Calculated properties

transition-state theory on ωB97M-V//r2SCAN+rVV10 (no better than guessing on published processes) gives the initial uptake of HfCl4 after the inhibitor butylphosphonic acid (100 Pa; a full layer wherever it stays) on amorphous MoO₃ slab model of molybdenum native oxide with 4.1 OH/nm² compared to an amorphous SiO₂ slab with 4.1 OH/nm² (precursor at 10 Pa) (remark: r2SCAN+rVV10 missed its lab check on sticking probabilities; first steps on ideal surfaces, not a film's selectivity; one patch of a glass that a learned potential made; the slab has a lower form; this approach missed its lab check on selectivity; uptake on SiO2 may be too high; uptake on oxidised Mo is rough) a log10 of the uptake rate ratio, surface-oxidized Mo versus SiO₂, 150 °C of 0.0, a log10 of the uptake rate ratio, surface-oxidized Mo versus SiO₂, 250 °C of 0.0 and a log10 of the uptake rate ratio, surface-oxidized Mo versus SiO₂, 350 °C of 0.0.